DFT results

Compound; Space group; System; Theory; Remark; Result
β-Si3N4(0001) with 6.0 OH and 6.0 NH per nm²; -; band of the N-H stretch of hydrogen-bonded NH bonded to two Si (9 modes per cell), 1.5 nm² cell; r2SCAN+rVV10; such values missed their lab check in r2SCAN+rVV10; "harmonic wavenumber (intensity-weighted mean) 3405 cm-1; harmonic wavenumber with D in place of H 2487 cm-1"
AlN(0001), with OH on three in four of the top Al atoms and H2O on the rest; -; "band of the torsion of OH2 bonded to Al (mixed with the Al-O stretch of OH bonded to Al; bend of OH bonded to Al; one mode per cell), 1.0 nm² cell"; DFT-PBEsol; the slab has an unscreened polarization field; harmonic wavenumber 799 cm-1
α-cristobalite SiO2(101) with 4.9 single silanols per nm²; -; "band of the bend of OH bonded to Hf (mixed with the Hf-O stretch of OH bonded to Hf; bend of OH bonded to Hf and Si; one mode per cell) at the reacting site after the step Hf-O-H* + SiCl4 → Hf-O-SiCl3* + HCl (earlier: HfCl4 binds at O-H and loses Cl as HCl, then H2O replaces the grafted group's Cl with OH, releasing HCl (three times)), 1.6 nm² cell"; rev-vdW-DF2; "such values missed their lab check in r2SCAN+rVV10; the product may have lower forms; less sure, as it couples to atoms that were held"; harmonic wavenumber 501 cm-1
diamond cubic Si; Fd-3m; C on Si's site next to interstitial N, charge +1, Cs symmetry, local vibrational mode: the highest of 5, mainly a stretch of Si-N; RPBE at r2SCAN's lattice; -; harmonic wavenumber (64-site cell, one k-point) 856 cm-1
baddeleyite-type hafnia; -; complex formed by a N-on-O substitution and a C-on-O substitution, charge +2, at a 3-fold site of O, C1 symmetry, local vibrational mode: the only one, mainly a stretch of N-C; HSE06 at r2SCAN's lattice; its lab check passed, but had no case like this; harmonic wavenumber 1771 cm-1
alpha-Al2O3; R-3c; C on Al's site next to C on Al's site, charge +2, Ci symmetry, local vibrational mode: the highest of 6, shared by the defect's C and C; HSE06 at r2SCAN's lattice; its lab check passed, but had no case like this; harmonic wavenumber 1534 cm-1
zincblende ZnS(110) surface with one H₂S adsorbed per surface Zn atom and 1/3 of the molecules dissociated to SH + H; -; "band of the bend of SH bonded to Zn (mixed with the bend of SH bonded to three Zn; one mode per cell), 1.2 nm² cell"; DFT-PBEsol; -; harmonic wavenumber 541 cm-1
rock-salt magnesium oxide; -; complex formed by a Ti-on-Mg substitution and a B-on-Mg substitution, charge +2, C1 but nearly Cs symmetry, local vibrational mode: the 3rd highest of 4, mostly of atoms other than the defect's B; RPBE at r2SCAN's lattice; its lab check passed, but had no case like this; harmonic wavenumber 841 cm-1
baddeleyite (zirconium dioxide); -; complex formed by a Mg-on-Zr substitution and a C-on-O substitution, charge +4, at a 3-fold site of O, C1 symmetry, local vibrational mode: the 3rd highest of 3, mostly of atoms other than the defect's C; RPBE at r2SCAN's lattice; its lab check passed, but had no case like this; harmonic wavenumber 1058 cm-1
hydrogen-terminated germanium (100)-(2×1) with one hydrogen atom at each end of every dimer; -; "band of the rock of CH3 bonded to N (the 2nd highest in wavenumber of 3 such; one mode per cell) at the reacting site after the step Ge-H* + SiMe3(NMe2) → Ge-NMe2* + SiHMe3, 1.3 nm² cell"; DFT-PBEsol; the product may have lower forms; harmonic wavenumber 1097 cm-1
Si2N2O; Cmc21; C on N's site next to C on N's site, charge +2, C1 symmetry, local vibrational mode: the 2nd highest of 2, mainly a stretch of Si-C, in a phonon gap; PBEsol at r2SCAN's lattice; "its lab check passed, but had no case like this; the structure may be metastable in r2SCAN; may lie within the host's longitudinal optical band"; harmonic wavenumber 777 cm-1
gaseous AlHBr2⁻; -; doublet, anion of: dibromohydridoaluminium; ωB97X-D3(BJ); -; "harmonic wavenumber (mode 1 of 6 in ascending order) 88 cm-1; harmonic wavenumber (mode 2 of 6 in ascending order) 312 cm-1; harmonic wavenumber (mode 3 of 6 in ascending order) 344 cm-1; harmonic wavenumber (mode 4 of 6 in ascending order) 540 cm-1; harmonic wavenumber (mode 5 of 6 in ascending order) 579 cm-1; harmonic wavenumber (mode 6 of 6 in ascending order) 1763 cm-1"
4H-silicon carbide; P6₃mc; complex formed by a Si-on-C antisite and a C-on-Si antisite, 4H polytype, charge 0, Cs symmetry, local vibrational mode: the 2nd highest of 4, mostly of atoms other than the defect's C and Si, in a phonon gap; DFT (r2SCAN); its lab check passed, but had no case like this; "harmonic wavenumber 714 cm-1; harmonic wavenumber (¹³C in place of ¹²C at the defect's C) 713 cm-1"
gaseous BCl2⁻; -; singlet, anion of: boron dichloride; ωB97X-D3(BJ); -; "harmonic wavenumber (mode 1 of 3 in ascending order) 259 cm-1; harmonic wavenumber (mode 2 of 3 in ascending order) 518 cm-1; harmonic wavenumber (mode 3 of 3 in ascending order) 544 cm-1"
alpha-gallium nitride; -; native N interstitial, charge -1, Cs symmetry, local vibrational mode: the highest of 5, mainly a stretch of N-N; RPBE at r2SCAN's lattice; -; harmonic wavenumber 1061 cm-1
adsorbate-free Ru(0001); -; band of the antisymmetric deformation of CH3 bonded to C (2 modes per cell) at the reacting site after the step EtSH → SEt* + H* (EtSH dissociates at a bond to H), 1.0 nm² cell; r2SCAN+rVV10; "such values missed their lab check in r2SCAN+rVV10; the product may have lower forms"; "harmonic wavenumber (intensity-weighted mean) 1479 cm-1; harmonic wavenumber with D in place of H 1069 cm-1"